Simulation summary

At the DFT-r2SCAN level, Li2CdGe in Fm-3m shows an electronic density of states near the Fermi level (within about 0.2 eV) of 0.323 states/eV per atom, an average Fermi velocity of 8.629 10⁵ m/s, a G_VRH of 18.60 GPa, a modulus of elasticity (Hill average) of 48.77 GPa, a stiffness matrix element C11 of 47.65 GPa and a stiffness matrix element C12 of 40.62 GPa.

At the DFT-r2SCAN level, Ca2HfBiO6 in C2/m shows an electronic density of states near the Fermi level (within about 0.2 eV) of 0.288 states/eV per atom.

According to HSE06+D3(BJ), Bi2Te3-type In2Te3 in R-3m (under an applied pressure of 0.5 GPa) has an electronic density of states near the Fermi level (within about 0.2 eV) of 0.168 states/eV per atom.

At the DFT (LDA) level, FeIrAs in P-62m (in the FeCoAs lattice) shows an electronic density of states near the Fermi level (within about 0.2 eV) of 0.433 states/eV per atom, a spin polarisation in the vicinity of the Fermi level of -68.64 % and a maximum site-projected spin moment of 1.863 μ_B.

At the r2SCAN+rVV10 level, Nb3Mo3GaGe in R3 (in the Nb3Mo3SnGe lattice) shows an electronic density of states near the Fermi level (within about 0.2 eV) of 0.597 states/eV per atom.

At the vdW-DF level, CsMg2Sn2As3 in Pmmm shows an electronic density of states near the Fermi level (within about 0.2 eV) of 0.157 states/eV per atom.

At the HSE03 level, Pt2Al3 in P-3m1 (+0.75% [0001]/[1-100] shear strain) shows an electronic density of states near the Fermi level (within about 0.2 eV) of 0.157 states/eV per atom.

At the LAK level, α-Ti in P63/mmc ((11-20) in-plane biaxial strain of +1%, no out-of-plane cell relaxation) shows an electronic density of states near the Fermi level (within about 0.2 eV) of 0.840 states/eV per atom and an average Fermi velocity of 3.191 10⁵ m/s.

According to DFT-PBEsol, LaPdInGa2 in Imm2 ((100) biaxial strain, ε = +1.5%) has an electronic density of states near the Fermi level (within about 0.2 eV) of 0.506 states/eV per atom, an E(ε) − E(0) of 4.074 meV/atom and a mean in-plane stress σ∥ (positive = tensile) of 2.010 GPa.

According to MS1, SbB3N4 in Amm2 has an electronic density of states near the Fermi level (within about 0.2 eV) of 0.091 states/eV per atom.

At the TM level, bcc Y in Im-3m (under an applied pressure of 2 GPa) shows an electronic density of states near the Fermi level (within about 0.2 eV) of 2.438 states/eV per atom and an average Fermi velocity of 2.756 10⁵ m/s.

According to DFT-PBEsol, Fe7Pt in Cmmm ((010) in-plane biaxial strain of +2%, no out-of-plane cell relaxation) has an electronic density of states near the Fermi level (within about 0.2 eV) of 0.981 states/eV per atom, a spin polarisation in the vicinity of the Fermi level of 4.02 %, a maximum site-projected spin moment of 2.661 μ_B and a mean in-plane stress σ∥ (positive = tensile) of 8.592 GPa.

According to DFT-HSE06, TiNb5Ge3 in R3 has an electronic density of states near the Fermi level (within about 0.2 eV) of 0.407 states/eV per atom.

At the DFT-PBEsol level, RhCo6 in C2/m ((001) biaxial strain, ε = +1%) shows an electronic density of states near the Fermi level (within about 0.2 eV) of 1.251 states/eV per atom, a spin polarisation in the vicinity of the Fermi level of -53.91 %, a maximum site-projected spin moment of 1.697 μ_B, an E(ε) − E(0) of 2.774 meV/atom and a mean in-plane stress σ∥ (positive = tensile) of 4.259 GPa.

At the BLYP level, W2V2CN3 in Cmmm shows an electronic density of states near the Fermi level (within about 0.2 eV) of 0.755 states/eV per atom.

According to LDA (VWN), D022 NbAl3 has an electronic density of states near the Fermi level (within about 0.2 eV) of 0.165 states/eV per atom and an average Fermi velocity of 2.887 10⁵ m/s.